YInOSe2 (P4/nmm) | r²SCAN+D3(BJ)-ATM (remark: doubtful) | hole mass (harmonic mean over directions): 0.564 m_e
Ba3Zn3SbAs2H3 (R3) | WC | hole mass (harmonic mean over directions): 0.840 m_e
SrCaNCl (R3m) | BLYP+D3(BJ) (remark: doubtful) | hole mass (harmonic mean over directions): 2.494 m_e
PbHg2ZnS4 (Pmm2) | TASK (remark: doubtful) | hole mass (harmonic mean over directions): 0.791 m_e
AlInGaBAs4 (Pm) | r²SCAN (remark: doubtful) | hole mass (harmonic mean over directions): 0.149 m_e
CsRbLiBi (P21/m) | r²SCAN+D3(BJ)-ATM (remark: doubtful) | hole mass (harmonic mean over directions): 2.107 m_e
Rb2CdZnP2 (P-6m2) | r²SCAN | hole mass (harmonic mean over directions): 0.176 m_e
Al6P5As (C222) | LDA | hole mass (harmonic mean over directions): 0.317 m_e